First-principles data

Crystal, Space group, System, Method, Change in the relaxation volume on pairing [Å³], Largest displacement of a host atom [Å], Bader charge of H [e], Shortest H-Cu distance [Å], Bader charge of S [e], Shortest S-Cu distance [Å]
Cu, "Fm-3m, no. 225", "interstitial hydrogen atom paired with a substitutional sulfur atom on the copper site, cell with 108 lattice sites, defect–defect distance 3.19 Å, 3 bridging host atoms, H 6-fold coordinated to Cu", r²SCAN, 0.4, 0.07, -0.29, 1.80, -0.75, 2.45